DFT results

DFT-LDA run on AgZnGa (space group P3m1), Ge substituting for Ga, 1 in 9 (remark: doubtful: it includes the strain energy of another functional's geometry) finished: substitution energy = 0.41 eV